Within PBE+D3(BJ), zirconium nitride iodide (R-3m) ((0001) in-plane biaxial strain of -1.5%) is found to have a hole effective mass m_h* harmonically averaged over directions of 0.538 mₑ, an elastic strain energy of 6.707 meV atom⁻¹ and a ⟨σ_∥⟩ (tension positive) of -3.520 GPa.
YGe2SbTe5 (P3m1) (at 4 GPa) was studied in rev-vdW-DF2, where its hole effective mass m_h* harmonically averaged over directions equals 0.072 mₑ.
γ-TaNO (uniaxial strain ε = -1.6% along [001]) was studied in DFT (PBEsol), where its hole effective mass m_h* harmonically averaged over directions equals 1.056 mₑ, its elastic strain energy equals 3.102 meV atom⁻¹ and its uniaxial normal stress (compression negative) equals -4.419 GPa.
Na2CO3 (P63/mmc) was studied in PBE+D3(BJ) (remark: doubtful), where its hole effective mass m_h* harmonically averaged over directions equals 2.056 mₑ.